DFT results

Mn2Fe3Al4, (10-10)-cut slab, thickness t ≈ 14 Å (ordered-cell indices), Si substitution at the outermost Al sites / PBEsol / magnetic moment per atom: 0.86 Bohr magnetons per atom
PtNi3 in C2/m, (010) surface, 7.8 Å film / mBEEF / magnetic moment per atom: 0.73 Bohr magnetons per atom
BaIrSbO6 in P312 / r2SCAN / magnetic moment per atom: 0.22 Bohr magnetons per atom
Ti2PtAl3 in P63/mmc, (10-10)-oriented surface, 4.5 Å thick layer / PBEsol / magnetic moment per atom: 0.31 Bohr magnetons per atom
USiS in P4/nmm, (100)-oriented surface, 9.3 Å thick layer / r2SCAN / magnetic moment per atom: 0.72 Bohr magnetons per atom
Cs2VCl4Br2 in I4/mmm / HSE06 / magnetic moment per atom: 0.11 Bohr magnetons per atom
Zr4CrZn3 in P4/mmm, (110)-oriented surface, 11.6 Å thick layer / LDA / magnetic moment per atom: 0.11 Bohr magnetons per atom
MnFe2 in Fmmm, (001)-oriented surface, 6.0 Å thick layer / PBEsol / magnetic moment per atom: 1.71 Bohr magnetons per atom